Calculated properties

formula	space group	theory	magnetic moment per atom [μB per atom]
ZrPt5Al2	No. 123	r²SCAN	0.00
NiCu3Al7	No. 160	r²SCAN	0.00
Th2Zr3Pt3	Cmcm	r²SCAN	0.00
KPbBiF6	Cmcm	r²SCANh	0.00